Computed values

compound  space group  functional  remark  maximum zone-center phonon frequency (no LO-TO splitting) [cm⁻¹]
CuIn2AsTe2  No. 119  LDA+SOC  without LO-TO splitting  213
Mg4ZnS2Te3  No. 160  PET-MAD-S 1.6 (machine-learned potential)  without LO-TO splitting  375